Task: estimate the G0W0@r²SCAN + r²SCAN relaxation energies result for H_C in 3C-SiC (space group F-43m) (remark: not converged with the cell's size; not checked against measurements).
Answer: E(+/0) - E_VBM 2.20 eV

Q: What does DD-r²SCAN give for Se_O in InGaZnO4 (space group P2/m) (with its cations ordered, on the O site with 2 Ga + 2 Zn neighbours at a mean 2.03 Å, net spin 0 μB at charge +2 and 1 μB at charge +1) (remark: one charge is never the lowest (negative U))?
A: The E(2+/+) - E_VBM is 1.81 eV and the E_CBM - E(2+/+) is 2.27 eV.

Task: estimate the G0W0@r²SCAN + r²SCAN relaxation energies result for In_Hf in t-HfO2 (remark: the host's gap may be too narrow; the carriers probably lie mostly on the host's atoms; not converged with the cell's size; not checked against measurements).
Answer: E(-/3-) - E_VBM 5.52 eV

Task: estimate the DFT-HSE06 result for Co on W's site in free-standing monolayer 2H-WSe2 (remark: such values missed their lab check).
Answer: E(+/0) - E_VBM 0.28 eV, E_CBM - E(+/0) 1.79 eV, charge-state transition energy E(+1/0) on the absolute vacuum scale -5.19 eV, E(0/-) - E_VBM 0.99 eV, E_CBM - E(0/-) 1.08 eV and charge-state transition energy E(0/-1) on the absolute vacuum scale -4.48 eV